First-principles data

formula; case; theory; remark; Hf 4f7/2 BE (vs. E_vac of the adsorbate-free surface, one-point calibration to experiment) [eV]
F-terminated m-HfO2(-111) (18.3 F nm⁻²); "surface Hf atom (bonded to 3 O and 4 F, and to Cl of the adsorbate; 1.8 Å below the adsorbate-free surface's top heavy atom) beside intact adsorbed HfCl4, coverage 0.76 per nm²"; r2SCAN ΔSCF on r2SCAN+rVV10 geometries; "its lab check passed, but had no case like this; the surface is metastable, as it has a lower form; partly dissociated, with a bond stretched by over 18%; its calibration, in a metal, may not carry over; a bond of the surface opens; less sure, as electrons probably drifted into a level that the hole pulls down; less sure for a transition metal in a compound"; 24.77
SiO2 (amorphous, dried, strained and exposed Si, free OH: 1.4/nm²); Hf atom (bonded to 4 I, and to O of the surface) of intact adsorbed HfI4, coverage 0.69 per nm²; PBEsol ΔSCF on r2SCAN+rVV10 geometries; "its lab check passed, but had no case like this; one small patch, and a learned potential made the glass; the surface is metastable, as it has a lower form; its calibration, in a metal, may not carry over; at best metastable, as a reacted form is lower; less sure for a transition metal in a compound"; 22.40